Computed values

When an In atom (bonded to 6 O; 3.24 Å from the defect) at interstitial H (charge -1; as H on metal; nearest metals In at 1.8 Å, Ga at 2.7 Å, Zn at 2.9 Å, Ga at 2.9 Å and In at 2.9 Å) in amorphous InGaZnO$_4$ cooled from the melt at 3 K/ps is calculated with LAK on r²SCAN geometries (remark: such values missed their lab check, which had only other elements; a learned potential made the glass; usually not the lowest form at this charge; includes a lasting rearrangement of the glass), the C_Q (e²qQ/h) of ¹¹⁵In is 217 MHz. We ran r2SCAN on an In atom (bonded to 5 O; 3.75 Å from the defect) at an O vacancy (charge 0; the missing O was bonded to 3 In and 1 Ga; nearest metals In at 1.4 Å, Ga at 2.1 Å, In at 2.3 Å, In at 2.6 Å and Zn at 3.3 Å) in amorphous multicomponent oxide with In, Ga and Zn cations in a mole ratio of 3:2:1 (remark: such values missed their lab check, which had only other elements; a learned potential made the glass; it may ionize in a larger cell) and found that its C_Q (e²qQ/h) of ¹¹⁵In is -268 MHz and its asymmetry parameter of the nuclear quadrupole interaction is 0.65. We ran HSE06 on r²SCAN geometries on an In atom (bonded to 6 O; 3.65 Å from the defect) at an O vacancy holding one H (charge -1; as H on metal; the missing O was bonded to 1 In and 2 Ga; nearest metals In at 1.6 Å, Ga at 1.7 Å, Ga at 2.0 Å, Zn at 3.4 Å and In at 3.8 Å) in amorphous multicomponent oxide with In, Ga and Zn cations in a mole ratio of 1:2:1 (remark: such values missed their lab check, which had only other elements; a learned potential made the glass; metals trap two of the electrons, and in HSE06 such forms are almost never as stable as charge +1) and found that its C_Q (e²qQ/h) of ¹¹⁵In is 210 MHz. We ran r2SCAN on an In atom (bonded to 6 O at 2.06 to 2.34 Å) in amorphous In2O3 (defect-free, quenched sample 3) (remark: such values missed their lab check, which had only other elements; a learned potential made the glass) and found that its C_Q (e²qQ/h) of ¹¹⁵In is 204 MHz and its asymmetry parameter of the nuclear quadrupole interaction is 0.52. We ran HSE06 on r²SCAN geometries on an In atom (bonded to 5 O at 2.07 to 2.32 Å) in amorphous In-Ga-Zn oxide (In:Ga:Zn = 3:1:1) (defect-free, quenched sample 4) (remark: such values missed their lab check, which had only other elements; a learned potential made the glass; the sign means little, as η is near 1) and found that its C_Q (e²qQ/h) of ¹¹⁵In is 212 MHz. When an In atom (bonded to 6 O; 2.61 Å from the defect) at interstitial H (charge +1; as a hydroxyl; nearest metals Ga at 2.3 Å, Ga at 2.5 Å, Ga at 2.5 Å, In at 2.6 Å and Zn at 3.0 Å) in amorphous multicomponent oxide with In, Ga and Zn cations in a mole ratio of 2:2:1 is calculated with LAK on r²SCAN geometries (remark: such values missed their lab check, which had only other elements; a learned potential made the glass), the C_Q (e²qQ/h) of ¹¹⁵In is 137 MHz. We ran LAK on r²SCAN geometries on an In atom (bonded to 5 O; 3.77 Å from the defect) at interstitial H (charge -1; as H on metal; nearest metals In at 1.8 Å, In at 1.9 Å, Zn at 2.9 Å, In at 3.0 Å and Zn at 3.4 Å) in non-crystalline In-Zn oxide of metal composition In:Zn = 2:1 (remark: such values missed their lab check, which had only other elements; a learned potential made the glass; usually not the lowest form at this charge) and found that its C_Q (e²qQ/h) of ¹¹⁵In is 246 MHz. When an In atom (bonded to 6 O; to 5 O without the defect; 3.31 Å from the defect) at interstitial H (charge -1; as H on metal; nearest metals In at 1.8 Å, In at 2.1 Å, Zn at 2.3 Å, In at 3.2 Å and In at 3.3 Å) in amorphous multicomponent oxide with In, Ga and Zn cations in a mole ratio of 5:1:3 is calculated with LAK on r²SCAN geometries (remark: such values missed their lab check, which had only other elements; a learned potential made the glass; usually not the lowest form at this charge; includes a lasting rearrangement of the glass), the C_Q (e²qQ/h) of ¹¹⁵In is 181 MHz. We ran HSE06 on r²SCAN geometries on an In atom (bonded to 6 O; 2.58 Å from the defect) at an O vacancy holding two H (charge +2; as one H on metal and a hydroxyl; the missing O was bonded to 1 In and 2 Ga; nearest metals Ga at 1.6 Å, Ga at 2.0 Å, In at 2.6 Å, Ga at 3.2 Å and Ga at 3.3 Å) in amorphous In-Ga-Zn oxide (In:Ga:Zn = 1:4:1) (remark: such values missed their lab check, which had only other elements; a learned potential made the glass) and found that its C_Q (e²qQ/h) of ¹¹⁵In is 241 MHz. When an In atom (bonded to 6 O; to 5 O without the defect; 4.00 Å from the defect) at an O vacancy holding one H (charge +1; as H on metal; the missing O was bonded to 3 Ga; nearest metals Ga at 2.0 Å, Ga at 2.2 Å, Ga at 2.7 Å, Ga at 3.0 Å and Ga at 3.3 Å) in amorphous In-Ga oxide (In:Ga = 1:5) is calculated with r2SCAN (remark: such values missed their lab check, which had only other elements; a learned potential made the glass; includes a lasting rearrangement of the glass), the C_Q (e²qQ/h) of ¹¹⁵In is 212 MHz and the asymmetry parameter of the nuclear quadrupole interaction is 0.85. When an In atom (bonded to 6 O; 2.85 Å from the defect) at interstitial H (charge -1; as H on metal; nearest metals In at 1.8 Å, In at 2.0 Å, In at 2.9 Å, In at 2.9 Å and In at 3.0 Å) in amorphous In-Zn oxide (In:Zn = 1:1) is calculated with LAK on r²SCAN geometries (remark: such values missed their lab check, which had only other elements; a learned potential made the glass; usually not the lowest form at this charge), the C_Q (e²qQ/h) of ¹¹⁵In is 252 MHz. We ran r2SCAN on an In atom (bonded to 6 O; 2.92 Å from the defect) at interstitial H (charge -1; as H on metal; nearest metals Ga at 1.5 Å, Ga at 2.6 Å, Ga at 2.9 Å, In at 2.9 Å and In at 3.3 Å) in non-crystalline In-Ga oxide of metal composition In:Ga = 2:1 (remark: such values missed their lab check, which had only other elements; a learned potential made the glass; usually not the lowest form at this charge; includes a lasting rearrangement of the glass) and found that its C_Q (e²qQ/h) of ¹¹⁵In is -304 MHz and its asymmetry parameter of the nuclear quadrupole interaction is 0.52. When an In atom (bonded to 6 O; to 4 O without the defect; 2.76 Å from the defect) at interstitial H (charge +1; as a hydroxyl; nearest metals Zn at 2.4 Å, Zn at 2.5 Å, Zn at 2.6 Å, In at 2.8 Å and In at 3.6 Å) in amorphous In-Ga-Zn oxide (In:Ga:Zn = 4:2:3) is calculated with HSE06 on r²SCAN geometries (remark: such values missed their lab check, which had only other elements; a learned potential made the glass; includes a lasting rearrangement of the glass), the C_Q (e²qQ/h) of ¹¹⁵In is -215 MHz. When an In atom (bonded to 5 O at 2.05 to 2.19 Å) (the higher in coupling of 2 such) in non-crystalline In-Ga oxide of metal composition In:Ga = 1:1 (defect-free, quenched sample 3) is calculated with LAK on r²SCAN geometries (remark: such values missed their lab check, which had only other elements; a learned potential made the glass), the C_Q (e²qQ/h) of ¹¹⁵In is 255 MHz. We ran HSE06 on r²SCAN geometries on an In atom (bonded to 5 O at 2.09 to 2.20 Å) in amorphous multicomponent oxide with In, Ga and Zn cations in a mole ratio of 4:1:1 (defect-free, quenched sample 4) (remark: such values missed their lab check, which had only other elements; a learned potential made the glass) and found that its C_Q (e²qQ/h) of ¹¹⁵In is 326 MHz. When an In atom (bonded to 6 O at 2.09 to 2.39 Å) in non-crystalline In-Ga oxide of metal composition In:Ga = 3:1 (defect-free, quenched sample 1) is calculated with HSE06 on r²SCAN geometries (remark: such values missed their lab check, which had only other elements; a learned potential made the glass), the C_Q (e²qQ/h) of ¹¹⁵In is 313 MHz. When an In atom (bonded to 5 O; 3.14 Å from the defect) at an O vacancy holding one H (charge -1; as H on metal; the missing O was bonded to 1 In, 1 Ga and 1 Zn; nearest metals In at 2.2 Å, In at 2.6 Å, Ga at 3.3 Å, Zn at 3.6 Å and Ga at 3.8 Å) in amorphous In-Ga-Zn oxide (In:Ga:Zn = 2:1:1) is calculated with HSE06 on r²SCAN geometries (remark: such values missed their lab check, which had only other elements; a learned potential made the glass; it may ionize in a larger cell; metals trap two of the electrons, and in HSE06 such forms are almost never as stable as charge +1; includes a lasting rearrangement of the glass), the C_Q (e²qQ/h) of ¹¹⁵In is 321 MHz. We ran HSE06 on r²SCAN geometries on an In atom (bonded to 6 O at 2.05 to 2.23 Å) in amorphous multicomponent oxide with In, Ga and Zn cations in a mole ratio of 3:1:2 (defect-free, quenched sample 3) (remark: such values missed their lab check, which had only other elements; a learned potential made the glass) and found that its C_Q (e²qQ/h) of ¹¹⁵In is -186 MHz. We ran LAK on r²SCAN geometries on an In atom (bonded to 5 O; 3.32 Å from the defect) at interstitial H (charge -1; as H on metal; nearest metals In at 1.9 Å, In at 1.9 Å, In at 2.4 Å, Zn at 2.7 Å and In at 3.0 Å) in amorphous multicomponent oxide with In, Ga and Zn cations in a mole ratio of 10:1:1 (remark: such values missed their lab check, which had only other elements; a learned potential made the glass; usually not the lowest form at this charge) and found that its C_Q (e²qQ/h) of ¹¹⁵In is 193 MHz. When an In atom (bonded to 6 O; 3.02 Å from the defect) at interstitial H (charge -1; as H on metal; nearest metals Ga at 1.6 Å, Zn at 1.7 Å, Ga at 2.5 Å, Ga at 3.0 Å and In at 3.0 Å) in amorphous multicomponent oxide with In, Ga and Zn cations in a mole ratio of 2:3:1 is calculated with HSE06 on r²SCAN geometries (remark: such values missed their lab check, which had only other elements; a learned potential made the glass; usually not the lowest form at this charge; includes a lasting rearrangement of the glass), the C_Q (e²qQ/h) of ¹¹⁵In is -161 MHz. We ran r2SCAN on an In atom (bonded to 5 O; 2.89 Å from the defect) at an O vacancy holding one H (charge +1; as H on metal; the missing O was bonded to 1 In, 1 Ga and 2 Zn; nearest metals Zn at 2.0 Å, Zn at 2.0 Å, Ga at 2.2 Å, In at 2.9 Å and Zn at 3.1 Å) in amorphous multicomponent oxide with In, Ga and Zn cations in a mole ratio of 2:1:2 (remark: such values missed their lab check, which had only other elements; a learned potential made the glass; includes a lasting rearrangement of the glass) and found that its C_Q (e²qQ/h) of ¹¹⁵In is 225 MHz and its asymmetry parameter of the nuclear quadrupole interaction is 0.65.